r2SCAN with semicore states run on amorphous phase of In-Ga-Zn-O with 2:3:1 cation stoichiometry, Ga atom (bonded to 5 O at 1.81 to 2.00 Å), defect-free, melt-quenched sample 3 (remark: such values missed their lab check; a learned potential made the glass) finished: quadrupole coupling C_Q of ⁷¹Ga = -13.3 MHz
PW6B95-D3(BJ)//ωB97X-D3(BJ) run on In(CH3)2F···HF precursor complex on the gas-phase protolysis pathway to In(CH3)F2 + CH4, in the singlet electronic state (remark: not checked against measurements) finished: enthalpy at 298 K relative to the separated reactants = -65.5 kJ/mol
RPBE//r2SCAN+rVV10 run on silicon (110) surface with one Si–H bond per top-layer atom, reaction Si-H* + AlMe3 → Si-AlMe2* + CH4 (ligand exchange on a hydrogen-ended surface), A_cell = 1.25 nm² (remark: not checked against measurements) finished: activation barrier (from the adsorbed state) = 1.19 eV, transition-state energy (relative to the separated reactants) = 1.40 eV, reverse barrier (from the adsorbed products) = 1.56 eV, overall barrier (largest rise from any state to a later one, desorption included) = 1.40 eV
r2SCAN+rVV10 run on initially bare NiSi(010), in the setting Pnma, whose b is the shortest axis, after adsorbing 28.3 F per nm², 1.13 nm² cell (remark: a rebuilt layer, which a real surface needn't reach; the starting surface has a lower form) finished: mean Bader charge before the modification (surface Si bonded to 3 F of the added atoms) = 0.29 e, mean Bader charge after the modification (surface Si bonded to 3 F of the added atoms) = 2.57 e, mean length of the intact back bonds to Ni before the modification (surface Si bonded to 3 F of the added atoms) = 2.392 Å, mean length of the intact back bonds to Ni after the modification (surface Si bonded to 3 F of the added atoms) = 2.617 Å
LAK on r2SCAN geometries run on indium gallium oxide (amorphous, 1 In per 2 Ga), O atom (bonded to 1 In and 2 Ga; 2.67 Å from the defect) at an O vacancy holding one H (charge -1; as H on metal; the missing O was bonded to 3 Ga; nearest metals Ga at 1.6 Å, Ga at 2.1 Å, Ga at 2.9 Å, In at 3.1 Å and In at 3.4 Å) (remark: such values missed their lab check; a learned potential made the glass; metals trap two of the electrons, and in HSE06 such forms are almost never as stable as charge +1; includes a lasting rearrangement of the glass) finished: quadrupole coupling C_Q of ¹⁷O = 4.67 MHz
PBEsol ΔSCF on r2SCAN geometries run on monoclinic ZrO2 [P21/c], Si on Zr's site next to Sr on Zr's site, charge -2, atom: Sr with 7 O at 2.26 to 2.53 Å, part of the defect (remark: such values missed their lab check, which had only other elements) finished: core-level Sr 3d binding-energy shift (relative to Sr on Zr's site at charge -2) = 0.42 eV
optB88-vdW//rev-vdW-DF2 run on reaction Al(CH3CH(CH2)CH3)3(g) + Ru(chd)(CO)3(g) → RuAl(s) + chd(g) + 3 CH3C(CH2)CH3(g) + 3 CO(g) + 3/2 H2(g), chd: 1,3-cyclohexadiene (remark: this method missed its lab check, putting depositions too far uphill) finished: electronic reaction energy = 3.63 eV, reaction free energy with each gas at 1 bar (200 °C) = -1.54 eV, reaction free energy with each gas at 1 bar (300 °C) = -2.48 eV, reaction free energy with each gas at 1 bar (400 °C) = -3.42 eV
r²SCAN run on indium gallium oxide (amorphous, 1 In per 5 Ga), O atom (bonded to 1 In and 2 Ga; 3.31 Å from the defect) at interstitial H (charge -1; as a hydroxyl; nearest metals Ga at 2.6 Å, Ga at 2.6 Å, Ga at 2.7 Å, Ga at 2.8 Å and Ga at 3.0 Å) (remark: not checked against measurements; a learned potential made the glass; metals trap two of the electrons, and in HSE06 such forms are almost never as stable as charge +1; includes a lasting rearrangement of the glass; without the cell's charged background, about 0.2 eV higher per unit of positive charge; with the core hole its sign may differ) finished: initial-state O 1s binding-energy shift (relative to its element's mean in the defect-free film) = 0.34 eV, initial-state O 1s binding-energy shift (relative to the same atom without the defect) = 0.07 eV